We ran LDA on SnW2TaS8 in No. 156 and found that its electronic DOS in a window of about ±0.4 eV centered on the Fermi energy is 0.225 states/eV per atom.
We ran HSE06+D3(BJ) on KrF3 in P21/c and found that its mean atomic volume is 17.7 Å³ per atom.